Calculated properties

ωB97M-V//ωB97X-D3(BJ) predicts that gaseous CF2 (name: difluorocarbene) has a C 2s share of the orbital emptied by vertical ionization of 42 %, a C 2p share of the orbital emptied by vertical ionization of 30 %, a F 2p share of the orbital emptied by vertical ionization of 24 %, a share of the orbital emptied by vertical ionization that lies outside the free atoms' occupied shells of 4 % and a root-mean-square radius of the orbital emptied by vertical ionization of 1.2 Å.